Calculated properties

Q: What does PW6B95-D3(BJ)//ωB97X-D3(BJ) give for the gas-phase addition MoO2(acac)2 + HCl → MoO(acac)2(OH)Cl (acac: acetylacetonate) (remark: not checked against measurements; part of the path wasn't followed, so the barrier may be higher)?
A: The enthalpy of activation at 298 K (singlet pathway, from separated reactants) is 65.7 kJ/mol.

Q: What does rev-vdW-DF2//PBE0-D3(BJ) give for the gas-phase reaction Al(N(CH3)2)2(CH3) → AlH(N(CH3)2)(CH3) + CH3NCH2 (remark: the same calculation in ωB97M-V missed its lab check on main-group barriers; the saddle lies below the separated products)?
A: The transition-state enthalpy relative to reactants at 298 K, one step is 153.0 kJ/mol.

Task: estimate the CCSD(T)//PBE0-D3(BJ) result for the gas-phase reaction SiEtCl3 → SiHCl3 + C2H4 (remark: not checked against measurements).
Answer: HTS − H_reactants at 298 K, single step 357.0 kJ/mol

Task: estimate the r2SCAN-D4//ωB97M-V result for the gas-phase reaction InH2(iPr) → InH + C3H8 (remark: not checked against measurements; a structure keeps a stray imaginary mode; a lower saddle may have been missed).
Answer: HTS − H_reactants at 298 K, single step 199.1 kJ/mol

Task: estimate the r2SCAN+rVV10//PBE0-D3(BJ) result for the gas-phase reaction Al(C2H5)2(acac) → AlH(C2H5)(acac) + C2H4 (acac: acetylacetonate) (remark: the same calculation in ωB97M-V missed its lab check on main-group barriers).
Answer: transition-state enthalpy relative to reactants at 298 K, one step 206.7 kJ/mol

Q: What does r2SCAN-D4//PBE0-D3(BJ) give for the gas-phase reaction TiCl3(OEt) → TiHCl3 + MeCHO (remark: not checked against measurements; the saddle lies below the separated products)?
A: The HTS − H_reactants at 298 K, single step is 231.0 kJ/mol.

Q: What does PW6B95-D3(BJ)//ωB97X-D3(BJ) give for the formation of ZnCl and SiCl4 from ZnCl2 and SiCl3 via gas-phase abstraction (remark: the same calculation in ωB97M-V missed its lab check on activation energies)?
A: The doublet TS enthalpy relative to isolated reactants (T = 298 K) is 7.5 kJ/mol.

Q: What does PBE0-D3(BJ) give for the gas-phase reaction SnCl3(OiPr) → SnHCl3 + Me2CO (remark: not checked against measurements)?
A: The HTS − H_reactants at 298 K, single step is 176.3 kJ/mol and the molar entropy of activation for one step at 298 K and 1 bar is -9 J/(mol K).